formula	case	functional	remark	result
substitutional Br at the Ti site 4.6 Å below the Si/Ti-terminated C54-TiSi2(131) surface	c > b > a cell setting, Br does not stay on the site when relaxed	RPBE on rescaled rev-vdW-DF2 geometries	the same calculation in rev-vdW-DF2 missed its lab check on pure metals; a host atom moved far off its site; metastable, as a structure with a displaced host atom lies lower	substitutional formation energy E_f (μ_Br from gaseous HBr minus 1/2 H2, μ_Ti from bulk solid Ti) 5.86 eV
S-substituted TiSi(210) (one Si replaced in the terminating Si/Ti plane)	a > c > b	RPBE on rescaled rev-vdW-DF2 geometries	the same calculation in rev-vdW-DF2 missed its lab check on pure metals	reaction energy for substituting S for Si, consuming H2S(g) and releasing H2(g) and Si(s) -1.01 eV; segregation energy E_seg with respect to the same type of site at a depth of 5.0 Å (negative if this site is favoured) -1.74 eV
Si-terminated IrSi(011) slab with Pd substituted at one Si site 2.7 Å below the surface	lattice constants ordered b < a < c	RPBE on rescaled rev-vdW-DF2 geometries	the same calculation in rev-vdW-DF2 missed its lab check on pure metals	formation energy of substitutional Pd on the Si site (referenced to the elemental solids) 3.11 eV
one gallium atom incorporated on the silicon sublattice of CoSi2 at 3.8 Å below the Co/Si-terminated (110) face	-	r2SCAN+rVV10 on rescaled rev-vdW-DF2 geometries	the same calculation in rev-vdW-DF2 missed its lab check on pure metals	substitutional impurity formation energy (μ_Ga set by gaseous GaH3 minus 3/2 H2, μ_Si by bulk solid Si) -0.88 eV
substitutional H at a site 2.3 Å below the Pd(111) surface	side-of-vacancy site for H, vacancy formation energy included	BEEF-vdW on rescaled rev-vdW-DF2 geometries	the same calculation in rev-vdW-DF2 missed its lab check on pure metals	H-for-Pd substitution energy vs. ½ H2(g) and bulk Pd 0.91 eV; segregation energy E_seg with respect to the same type of site at a depth of 4.5 Å (negative if this site is favoured) -0.13 eV
Mg_Si defect 2.1 Å beneath the Sc-terminated (010) surface of ScSi	cell axes ordered c < a < b	RPBE on rescaled rev-vdW-DF2 geometries	the same calculation in rev-vdW-DF2 missed its lab check on pure metals	formation energy of substitutional Mg on the Si site (referenced to the elemental solids) 2.11 eV; segregation energy E_seg with respect to the same type of site at a depth of 5.4 Å (negative if this site is favoured) -0.18 eV
Zn on Ta's site in amorphous Ta39Al14N47	mean over sites	RPBE on r2SCAN geometries	not checked against measurements; a learned potential made the glass	ΔE_sub, reference: bulk Zn, bulk Ta 1.77 eV
Pd in place of one Al atom 2.1 Å below the Al/Co-terminated CoAl(110) surface	-	rev-vdW-DF2	this method missed its lab check on pure metals; magnetic, but relaxed without spin	formation energy of substitutional Pd on the Al site (referenced to the elemental solids) 1.98 eV; segregation energy E_seg with respect to the same type of site at a depth of 4.1 Å (negative if this site is favoured) -0.11 eV
substitutional Pd on the Si site 2.3 Å below the Mo/Si-terminated (110) surface of tetragonal MoSi2	-	BEEF-vdW on rescaled rev-vdW-DF2 geometries	the same calculation in rev-vdW-DF2 missed its lab check on pure metals	formation energy of substitutional Pd on the Si site (referenced to the elemental solids) 2.23 eV; segregation energy E_seg with respect to the same type of site at a depth of 4.5 Å (negative if this site is favoured) -0.20 eV
Al-terminated Al3Ti(110) with one Al atom in the surface plane replaced by Sc	-	BEEF-vdW on rescaled rev-vdW-DF2 geometries	the same calculation in rev-vdW-DF2 missed its lab check on pure metals	formation energy of substitutional Sc on the Al site (referenced to the elemental solids) 0.35 eV; segregation energy E_seg with respect to the same type of site at a depth of 5.4 Å (negative if this site is favoured) -0.69 eV
V atom occupying an W site in amorphous W2C	average over sites	RPBE on r2SCAN geometries	not checked against measurements; a learned potential made the glass	ΔE_sub, reference: bulk V, bulk W -1.02 eV
Ag atom occupying an W site in amorphous W39Si23N38	average over sites	RPBE on r2SCAN geometries	not checked against measurements; a learned potential made the glass	ΔE_sub, reference: bulk Ag, bulk W 1.12 eV
stepped Mo(321) with one Mo atom at a depth of 2.3 Å replaced by Pd	-	r2SCAN+rVV10 on rescaled rev-vdW-DF2 geometries	the same calculation in rev-vdW-DF2 missed its lab check on pure metals	formation energy of substitutional Pd on the Mo site (referenced to the elemental solids) 1.28 eV; segregation energy E_seg with respect to the same type of site at a depth of 4.0 Å (negative if this site is favoured) 0.37 eV
Pd atom occupying an Ni site in amorphous Ni55W45	average over sites	DFT-r2SCAN	not checked against measurements; a learned potential made the glass	ΔE_sub, reference: bulk Pd, bulk Ni 0.46 eV
Be atom occupying an Nb site in amorphous Ni60Nb40	average over sites	DFT-r2SCAN	not checked against measurements; a learned potential made the glass; only 2 sites gave a value	ΔE_sub, reference: bulk Be, bulk Nb 0.70 eV
Al-terminated NiAl(100) slab with In substituted at one Al site 2.9 Å below the surface	-	BEEF-vdW on rescaled rev-vdW-DF2 geometries	the same calculation in rev-vdW-DF2 missed its lab check on pure metals; the clean slab may be magnetic	substitutional impurity formation energy (μ_In set by gaseous InH3 minus 3/2 H2, μ_Al by bulk solid Al) -0.50 eV